Mg2Hg2Se2TeS (space group Pm) by GGA-PBE -> D_calc 5.440 g/cm³, average nearest-neighbor distance ⟨dNN⟩ 2.606 Å, unit cell dimension a 7.497 Å, lattice parameter b 4.384 Å, c 7.562 Å, lattice angle β of the conventional cell 109.5 °
Zr4Co2FeNiIn2 (space group Amm2) by GGA-PBEsol -> D_calc 8.318 g/cm³, average nearest-neighbor distance ⟨dNN⟩ 2.615 Å, unit cell dimension a 3.264 Å, lattice parameter b 10.03 Å, c 10.09 Å, mean Ni–neighbor distance (9 nearest neighbors) 2.702 Å
Ba2SrZrSn2O9 (space group P3m1) by GGA-PBE -> D_calc 6.330 g/cm³, average nearest-neighbor distance ⟨dNN⟩ 2.249 Å, unit cell dimension a 5.911 Å, c 7.239 Å, mean Zr–neighbor distance (6 nearest neighbors) 2.096 Å, mean Sn–neighbor distance (6 nearest neighbors) 2.087 Å
Pd2SeO (space group Fmmm) by GGA-PBEsol -> D_calc 7.821 g/cm³, average nearest-neighbor distance ⟨dNN⟩ 2.195 Å, unit cell dimension a 6.512 Å, lattice parameter b 6.566 Å, c 12.23 Å, mean O–neighbor distance (4 nearest neighbors) 2.161 Å
PdAl2O4 (space group Fd-3m) by GGA-PBEsol -> D_calc 5.215 g/cm³, average nearest-neighbor distance ⟨dNN⟩ 1.947 Å, unit cell dimension a 8.299 Å, mean Pd–neighbor distance (4 nearest neighbors) 2.081 Å
K2MgNiF6 (space group P4/mmm) by r²SCAN -> D_calc 3.606 g/cm³, average nearest-neighbor distance ⟨dNN⟩ 2.151 Å, mean Ni–neighbor distance (6 nearest neighbors) 2.003 Å, mean Mg–neighbor distance (6 nearest neighbors) 1.983 Å
ScTiFe2O6 (space group R3) by GGA-PBE (remark: not the ground state) -> D_calc 4.575 g/cm³, average nearest-neighbor distance ⟨dNN⟩ 1.972 Å, unit cell dimension a 5.181 Å, c 14.08 Å, mean Ti–neighbor distance (6 nearest neighbors) 2.002 Å, mean Sc–neighbor distance (6 nearest neighbors) 2.125 Å
TiBr2Cl2 (space group C2) by r2SCAN+D3(BJ) -> D_calc 3.423 g/cm³, average nearest-neighbor distance ⟨dNN⟩ 2.333 Å, unit cell dimension a 12.00 Å, lattice parameter b 7.379 Å, c 6.109 Å, lattice angle β of the conventional cell 92.09 °
Hf2TaNbRe2 (space group C2/m) by GGA-PBEsol -> D_calc 15.39 g/cm³, average nearest-neighbor distance ⟨dNN⟩ 2.800 Å, mean Nb–neighbor distance (6 nearest neighbors) 2.687 Å, mean Ta–neighbor distance (6 nearest neighbors) 2.691 Å
TaNb2Ge6 (space group C222) by GGA-PBE -> D_calc 9.010 g/cm³, average nearest-neighbor distance ⟨dNN⟩ 2.688 Å, unit cell dimension a 5.002 Å, lattice parameter b 8.667 Å, c 6.824 Å, mean Ta–neighbor distance (10 nearest neighbors) 2.815 Å
Ga4Al2P3Sb3 (space group Cm) by GGA-PBE -> D_calc 4.357 g/cm³, average nearest-neighbor distance ⟨dNN⟩ 2.466 Å, unit cell dimension a 15.36 Å, lattice parameter b 4.134 Å, c 9.875 Å, lattice angle β of the conventional cell 106.0 °
AsP3 (space group Cm) by PBE+D3(BJ) -> D_calc 3.725 g/cm³, average nearest-neighbor distance ⟨dNN⟩ 2.262 Å, unit cell dimension a 10.37 Å, lattice parameter b 3.428 Å, c 4.211 Å, lattice angle β of the conventional cell 90.82 °